Task: estimate the r²SCAN on r²SCAN+rVV10 geometries result for Ta-substituted 2H-MoS<sub>2</sub> (P63/mmc, 3.12% of Mo replaced, N_Ta = 5.8×10²⁰ cm⁻³) (layered bulk, neutral dopants in a periodic supercell, undoped r2SCAN+rVV10 lattice parameters, without SOC) (remark: not checked against measurements).
Answer: energy of the conduction valley at K relative to the band edge in the undoped host 0.064 eV and Δ energy of the K conduction valley above the CBM, doped vs. undoped 0.004 eV

Q: What does r²SCAN on r²SCAN+rVV10 geometries give for F-substituted 2H-MoS<sub>2</sub> (P63/mmc, 1% of S replaced, N_F = 3.7×10²⁰ cm⁻³) (no SOC, bulk layered, periodic neutral dopants at the undoped r2SCAN+rVV10 lattice constants, m site) (remark: not checked against measurements; another form is close in energy, and other methods may prefer it)?
A: The energy of the conduction valley at K relative to the band edge in the undoped host is 0.065 eV and the Δ energy of the K conduction valley above the CBM, doped vs. undoped is -0.016 eV.